Computed values

1. Ti2ZnN MAX phase, (10-11) face, top layer N, then Zn and, on the other side, top layer Zn, then Ti: r²SCAN mean E_surf 1.99 J m-2, isotropic part of the mean tensile surface stress 0.4 N/m
2. Au3TaTe4 (P-43m), (111) face, top layer Ta, then 4 Te and, on the other side, top layer 3 Au, then 4 Te: r2SCAN+rVV10 mean E_surf 0.55 J m-2, isotropic part of the mean tensile surface stress -0.2 N/m
3. HfRhGa (P-62m), (10-10) face, top layer HfRhGa, then Ga and, on the other side, top layer Ga, then Rh: r²SCAN mean E_surf 2.03 J m-2, isotropic part of the mean tensile surface stress 2.4 N/m
4. Ti2Ni (Fd-3m), (110) surface, ending in Ti2Ni0.5 (out of Ti2Ni) over Ti and, on the other side, ending in 0.5 Ni (out of Ti2Ni) over Ti3Ni2: r²SCAN mean E_surf 2.26 J m-2, isotropic part of the mean tensile surface stress 2.0 N/m
5. BaIrAl9 (P63/mmc), (10-10) surface, ending in 2 Ba over Al and, on the other side, ending in Al over 4 Al: r²SCAN mean E_surf 1.01 J m-2, isotropic part of the mean tensile surface stress 0.2 N/m
6. CuSi2P3 (Imm2), (011) surface, ending in Cu over P and, on the other side, ending in P over Si: r²SCAN mean E_surf 1.13 J m-2, isotropic part of the mean tensile surface stress 1.2 N/m
7. Fe6Si (R-3m), (0001) face, top layer a half-occupied layer of Fe, then Si and, on the other side, top layer a half-occupied layer of Fe, then Fe, Fe, Fe and Fe: r²SCAN mean E_surf 2.37 J m-2, isotropic part of the mean tensile surface stress 1.7 N/m
8. Pd5AgP (P4/mmm), (100) face, top layer Pd3P, then Pd2Ag and, on the other side, top layer Pd2Ag, then Pd3P: r²SCAN mean E_surf 1.43 J m-2, isotropic part of the mean tensile surface stress 1.9 N/m
9. MgZr3N4 (I4/mmm), (101) surface, ending in ZrN over MgN and, on the other side, ending in ZrN over ZrN and MgN: r²SCAN mean E_surf 2.29 J m-2, isotropic part of the mean tensile surface stress 2.0 N/m
10. ScMgAu2Zn2 (P-3m1), (0001) face, top layer Mg, then AuZn and, on the other side, top layer AuZn, then Sc: r²SCAN mean E_surf 0.96 J m-2, isotropic part of the mean tensile surface stress 0.5 N/m
11. BeSnSb2 (I-42d), (101) surface, ending in Sb over Be and, on the other side, ending in Sn over Sb: r2SCAN+rVV10 mean E_surf 0.96 J m-2, isotropic part of the mean tensile surface stress 1.4 N/m
12. BiMn7O12 (Cm), (110) face, top layer 2 O, then O and, on the other side, top layer 2 O, then Mn4O: r²SCAN mean E_surf 1.00 J m-2, isotropic part of the mean tensile surface stress 2.9 N/m
13. V3Fe (Pm-3n), (111) face, top layer 3 V, then Fe and, on the other side, top layer Fe, then 3 V: r²SCAN mean E_surf 2.92 J m-2, isotropic part of the mean tensile surface stress 1.8 N/m
14. TmCd2 (P6/mmm), (0001) surface, ending in 2 Cd over Tm and, on the other side, ending in Tm over 2 Cd: r²SCAN mean E_surf 1.11 J m-2, isotropic part of the mean tensile surface stress 0.4 N/m
15. NiTiVS4 (Imma), (001) surface, ending in Ni over V2S4 and, on the other side, ending in Ti2S4 over Ni: r²SCAN mean E_surf 0.49 J m-2, isotropic part of the mean tensile surface stress 0.5 N/m
16. Ge3Si (P-4m2), (001) face, top layer Ge, then Si and, on the other side, top layer Ge, then Ge and Si: r²SCAN mean E_surf 1.17 J m-2, E_CBM − E_SS (lowest unoccupied surface state) 0.55 eV, isotropic part of the mean tensile surface stress 0.7 N/m
17. FeCo3 (P4/mmm), (100) face, top layer FeCo, then 2 Co and, on the other side, top layer 2 Co, then FeCo: r²SCAN mean E_surf 2.66 J m-2, isotropic part of the mean tensile surface stress 0.7 N/m
18. Sc2CrB6 (Pbam), (110) face, top layer B, then a half-occupied layer of B and ScCrB and, on the other side, top layer Sc, then B, a half-occupied layer of B, B and Sc: r²SCAN mean E_surf 3.45 J m-2, isotropic part of the mean tensile surface stress 1.7 N/m
19. Ag2CdZn3Ga2S8 (P1), (011) surface, ending in Ag over S and, on the other side, ending in AgS over CdS: r²SCAN mean E_surf 0.36 J m-2, isotropic part of the mean tensile surface stress -0.2 N/m
20. SrAlNbO5 (C2/c), (110) face, top layer Al, then O and, on the other side, top layer Sr, then O: r²SCAN mean E_surf 1.11 J m-2, energy of filled surface states above the top of the valence band 0.41 eV, isotropic part of the mean tensile surface stress -0.2 N/m
21. Sr3ZnCoO6 (C2/c), (001) face, top layer Sr, then O and, on the other side, top layer O, then SrZn: r2SCAN+U mean E_surf 1.19 J m-2, energy of filled surface states above the top of the valence band 0.32 eV, isotropic part of the mean tensile surface stress 0.5 N/m
22. NpCu4Al8 (I4/mmm), (100) face, top layer NpAl4, then Al and, on the other side, top layer Al, then Al and 4 Cu: r²SCAN mean E_surf 1.22 J m-2, isotropic part of the mean tensile surface stress 2.1 N/m
23. Y3Pd2Si3 (Cmcm), (001) face, top layer Y, then Pd and, on the other side, top layer YSi, then Y: r²SCAN mean E_surf 1.29 J m-2, isotropic part of the mean tensile surface stress 1.2 N/m
24. YCr2Al20 (Fd-3m), (100) face, top layer Y (out of YAl4), then 4 Al and, on the other side, top layer 2 Al, then 4 Al (out of YAl4) and 2 Al: r²SCAN mean E_surf 1.13 J m-2, isotropic part of the mean tensile surface stress 2.5 N/m
25. Co21Ge2B6 (Fm-3m), (100) surface, ending in 2 Ge over B and, on the other side, ending in B over 4 Co: r²SCAN mean E_surf 2.31 J m-2, isotropic part of the mean tensile surface stress 0.9 N/m
26. CuZr2S4 (Fd-3m), (111) surface, ending in Zr over Cu and, on the other side, ending in Cu over 4 S: r²SCAN mean E_surf 0.84 J m-2, isotropic part of the mean tensile surface stress -1.1 N/m
27. Ba2IrPtZn6 (Fm-3m), (100) surface, ending in Ba2Zn2 over IrPtZn4 and, on the other side, ending in IrPtZn4 over Ba2Zn2: r²SCAN mean E_surf 1.00 J m-2, isotropic part of the mean tensile surface stress 1.0 N/m
28. vasilite (Pd16S7), (100) face, top layer 3 S, then 2 Pd and, on the other side, top layer 2 Pd, then 2 Pd and 2 S: r²SCAN mean E_surf 1.24 J m-2, isotropic part of the mean tensile surface stress 1.5 N/m
29. Ag2NiCr3Se8 (R-3m), (0001) face, top layer Ni, then Ag and, on the other side, top layer Ag, then 3 Se: r²SCAN mean E_surf 0.58 J m-2, isotropic part of the mean tensile surface stress 0.1 N/m
30. D024 ZrPt3, (10-10) face, top layer ZrPt, then 4 Pt and, on the other side, top layer 2 Pt, then Zr2Pt2: r²SCAN mean E_surf 2.12 J m-2, isotropic part of the mean tensile surface stress 3.3 N/m
31. Nb6MoMn (I4/mmm), (101) face, top layer a half-occupied layer of Nb, then Mn and, on the other side, top layer a half-occupied layer of Nb, then Nb, Nb and Mo: r²SCAN mean E_surf 2.53 J m-2, isotropic part of the mean tensile surface stress 2.1 N/m
32. FeIr4 (I4/m), (101) surface, ending in Fe over Ir and, on the other side, ending in Ir over Ir, Ir and Ir: r²SCAN mean E_surf 2.87 J m-2, isotropic part of the mean tensile surface stress 1.6 N/m